Computed values

GFN1-xTB (tight binding) gives rock-salt InN (uniaxially strained by -0.75% along [001]) a frequency of the lowest Γ-point optical mode (negative values denote imaginary frequencies) of 251.5 cm^-1. CHGNet 0.3.0+D3(BJ) (machine-learned potential) predicts that α-LiAlO2 in R-3m (uniaxially strained by +2.4% along [1-100]) has a frequency of the lowest Γ-point optical mode (negative values denote imaginary frequencies) of 230.6 cm^-1. PET-OMat-S+D3(BJ) (machine-learned potential) gives chalcopyrite CuInSe2 in I-42d (+1.5% (001) biaxial strain) a frequency of the lowest Γ-point optical mode (negative values denote imaginary frequencies) of 48.42 cm^-1. PET-MAD-S 1.6 (machine-learned potential) gives hcp Ir in P63/mmc (-1% biaxial strain in the (0001) plane) a frequency of the lowest Γ-point optical mode (negative values denote imaginary frequencies) of 101.2 cm^-1. PBE+D3(BJ) gives tetradymite-type Sb2SeTe2 a frequency of the lowest Γ-point optical mode (negative values denote imaginary frequencies) of 49.35 cm^-1. SevenNet-0 (machine-learned potential) predicts that Ge1 Ni3 Pt1 Si3 in Pm has a frequency of the lowest Γ-point optical mode (negative values denote imaginary frequencies) of 78.73 cm^-1. PBEsol gives Fe1 Ni1 in P4/mmm (in the FePd lattice) a frequency of the lowest Γ-point optical mode (negative values denote imaginary frequencies) of 144.2 cm^-1. PET-MAD-S 1.6 (machine-learned potential) predicts that Ge3 N8 Si2 Sn1 in Pm has a frequency of the lowest Γ-point optical mode (negative values denote imaginary frequencies) of 89.15 cm^-1. PBEsol gives beta-NaS in P63/mmc (+1.5% (11-20) biaxial strain) a frequency of the lowest Γ-point optical mode (negative values denote imaginary frequencies) of 59.70 cm^-1. MACE-MPA-0 (machine-learned potential) gives Ga4 Na1 in I4/mmm (-3.6% (001) biaxial strain, out-of-plane dimension fixed) a frequency of the lowest Γ-point optical mode (negative values denote imaginary frequencies) of 48.12 cm^-1. MACE-MPA-0 (machine-learned potential) predicts that Hf3 Nb2 S10 in I4/mmm has a frequency of the lowest Γ-point optical mode (negative values denote imaginary frequencies) of -51.50 cm^-1. MACE-MPA-0 (machine-learned potential) predicts that Hf1 Nb1 O6 Sn1 in Imm2 has a frequency of the lowest Γ-point optical mode (negative values denote imaginary frequencies) of -127.0 cm^-1.